Computed values

## interstitial H2 molecule in a-InGaZnO of composition In:Ga:Zn = 5:1:6, sites beside voids, averaged
DD-PBE0 + transition-state theory with r2SCAN prefactors results
remark: a learned potential made the glass; not checked against measurements
lg of the lowest-barrier H2 hop rate in s⁻¹ at 100 °C and charge 0: -1.1
lg of the lowest-barrier H2 hop rate in s⁻¹ at 250 °C and charge 0: 2.9
lg of the lowest-barrier H2 hop rate in s⁻¹ at 400 °C and charge 0: 5.0

## (Ca, Nb)-codoped w-GaN with Ca on 4.17% and Nb on 2.08% of cation sites, stress-free, Ga45Ca2NbN48 SQS supercell, one configuration
PBEsol results
remark: not checked against measurements
kt2 (electromechanical coupling): 1.9 %